Computed values

monoclinic Hf3TiN2 (101) (C2/m) / r2SCAN / work function Φ 3.32 eV
orthorhombic HfTi4N6 (001) (Cmcm) / r2SCAN / work function Φ 4.18 eV